DFT results

formula	space group	system	functional	result
ScTiCuAl4Si	Pmm2	spin-orbit: if heavy	phonons alone in r2SCAN, at 300 K	intrinsic (phonon-limited) resistivity ρe-ph at T = 300 K (r²SCAN plus SOC correction, if any) 10.65 uOhm cm; electronic mean free path ℓ at T = 300 K from r²SCAN, with any spin–orbit coupling correction included 15.6 nm
TlPbO3	R-3	-	r2SCAN meta-GGA	average volume per atom 15.2 Å³/atom
Zr3B3N	R3m	(0001) surface	r2SCAN meta-GGA	surface energy per unit area 1.77 J m⁻²
Cd2AsI	P-4m2	-	r2SCAN+rVV10 with independent particles and HSE06's gap, where absorption reaches 1 per μm	absorption onset (α = 1 μm⁻¹) 1.47 eV
Ba2Pb2Ti3GeO12	R3m	-	r2SCANh	average volume per atom 12.3 Å³/atom
K4Sr3Bi(CO3)4SF3	Pmm2	-	rev-vdW-DF2	ΔHf -2.23 eV per atom
In4GaAl3Te8I4Br4	P3m1	-	HSE06 hybrid DFT	theoretical bandgap energy 1.69 eV
TiVO3	R-3	-	HSE06, on the structure from r2SCAN+U, of the electrons alone, at long wavelengths	n_HSE06 2.780; optical birefringence from the HSE06 hybrid functional 0.263